DFT results

Pd2In (#62) / RPBE + Boltzmann transport (remark: the same calculation in r2SCAN missed its lab check) / electron mean free path at 295 K, as ρλ over the phonon-limited resistivity (along a) 8.57 nm / electron mean free path at 295 K, as ρλ over the phonon-limited resistivity (along b) 9.98 nm / electron mean free path at 295 K, as ρλ over the phonon-limited resistivity (along c) 12.6 nm / current-weighted electron mean free path at 295 K (along a) 10.2 nm / current-weighted electron mean free path at 295 K (along b) 11.4 nm / current-weighted electron mean free path at 295 K (along c) 14.5 nm